Formula, Case, Functional, Remark, Result
solid Zr(C13H14)(OMe)(Me) (C13H14 has SMILES CC(C)(c1ccc[cH-]1)c1ccc[cH-]1), "molecular crystal, space group P21/c, 4 formula units per primitive cell", PBE0-D4//rev-vdW-DF2, "the same calculation in rev-vdW-DF2 missed its lab check on differences between like compounds; melting and decomposition are ignored; this method overstates metal-organics' vapor pressures, on average over tenfold", base-10 logarithm of the vapor pressure in Pa at 25 °C 1.5; base-10 logarithm of the vapor pressure in Pa at 50 °C 2.7; base-10 logarithm of the vapor pressure in Pa at 100 °C 4.6; base-10 logarithm of the vapor pressure in Pa at 150 °C 6.0; solid–vapour equilibrium temperature at 1 Torr 311 K
solid Fe(C8H13SeSi)(C5H5) (C8H13SeSi has SMILES C[Si](C)(C)[Se]c1ccc[cH-]1), "molecular crystal, space group Pnma, 4 formula units per primitive cell", r²SCAN-D4//rev-vdW-DF2, "the same calculation in rev-vdW-DF2 missed its lab check on differences between like compounds; melting and decomposition are ignored; this method overstates metal-organics' vapor pressures, on average over tenfold", base-10 logarithm of the vapor pressure in Pa at 25 °C 0.6; base-10 logarithm of the vapor pressure in Pa at 50 °C 1.9; base-10 logarithm of the vapor pressure in Pa at 100 °C 3.9; base-10 logarithm of the vapor pressure in Pa at 150 °C 5.5; solid–vapour equilibrium temperature at 1 Torr 329 K
Se2Cl2 as a crystalline solid, "molecular crystal, space group P21/c, 4 formula units per primitive cell", rev-vdW-DF2, "this method missed its lab check on differences between like compounds; melting and decomposition are ignored; the crystal's bond lengths may be wrong, to judge by measurements; this functional's sublimation energies depend on the pseudopotentials", base-10 logarithm of the vapor pressure in Pa at -25 °C -0.6; base-10 logarithm of the vapor pressure in Pa at 25 °C 2.0; base-10 logarithm of the vapor pressure in Pa at 75 °C 3.7; solid–vapour equilibrium temperature at 1 Torr 302 K
solid Mn2(C7H12N3)2(C5H5)2 (C7H12N3 has SMILES C1CN=C2[N-]CCCN2C1), "molecular crystal, space group P-1, 1 formula unit per primitive cell", r²SCAN+rVV10//rev-vdW-DF2, "the same calculation in rev-vdW-DF2 missed its lab check on differences between like compounds; melting and decomposition are ignored; the crystal's bond lengths may be wrong, to judge by measurements; a very soft mode may overstate the entropy and pressure", base-10 logarithm of the vapor pressure in Pa at 25 °C -11.7; base-10 logarithm of the vapor pressure in Pa at 200 °C -0.7; base-10 logarithm of the vapor pressure in Pa at 250 °C 1.1; base-10 logarithm of the vapor pressure in Pa at 300 °C 2.6; solid–vapour equilibrium temperature at 1 Torr 557 K
solid Co(C6H12N3S2)3 (C6H12N3S2 has SMILES CN(C)C(=S)N=C([S-])N(C)C), "molecular crystal, space group Pca21, 4 formula units per primitive cell", r²SCAN+rVV10//rev-vdW-DF2, the same calculation in rev-vdW-DF2 missed its lab check on differences between like compounds; melting and decomposition are ignored; a very soft mode may overstate the entropy and pressure, base-10 logarithm of the vapor pressure in Pa at 300 °C -0.6
solid Mn(C6H5O)(CO)3 (C6H5O has SMILES [O-]C=C1C=CC=C1), "molecular crystal, space group P21/c, 4 formula units per primitive cell", r²SCAN+rVV10//rev-vdW-DF2, the same calculation in rev-vdW-DF2 missed its lab check on differences between like compounds; melting and decomposition are ignored, base-10 logarithm of the vapor pressure in Pa at 25 °C -1.9; base-10 logarithm of the vapor pressure in Pa at 75 °C 0.7; base-10 logarithm of the vapor pressure in Pa at 125 °C 2.7; solid–vapour equilibrium temperature at 1 Torr 383 K
solid Ti(C15H39N4Si3)(NHtBu) (C15H39N4Si3 has SMILES C[Si](C)(C)[N-]CCN(CC[N-][Si](C)(C)C)CC[N-][Si](C)(C)C), "molecular crystal, space group Cc, 2 formula units per primitive cell, hypothetical packing copied from the Zr analogue, an ordered model of a disordered crystal", r²SCAN+rVV10//rev-vdW-DF2, the same calculation in rev-vdW-DF2 missed its lab check on differences between like compounds; melting and decomposition are ignored, base-10 logarithm of the vapor pressure in Pa at 25 °C -6.4; base-10 logarithm of the vapor pressure in Pa at 150 °C 0.6; base-10 logarithm of the vapor pressure in Pa at 200 °C 2.3; base-10 logarithm of the vapor pressure in Pa at 250 °C 3.7; solid–vapour equilibrium temperature at 1 Torr 466 K
solid In(tBu)3, "molecular crystal, space group P21/c, 4 formula units per primitive cell", r²SCAN+rVV10//rev-vdW-DF2, the same calculation in rev-vdW-DF2 missed its lab check on differences between like compounds; melting and decomposition are ignored; a very soft mode may overstate the entropy and pressure, base-10 logarithm of the vapor pressure in Pa at 0 °C -1.3; base-10 logarithm of the vapor pressure in Pa at 25 °C 0.2; base-10 logarithm of the vapor pressure in Pa at 50 °C 1.5; base-10 logarithm of the vapor pressure in Pa at 100 °C 3.6; solid–vapour equilibrium temperature at 1 Torr 337 K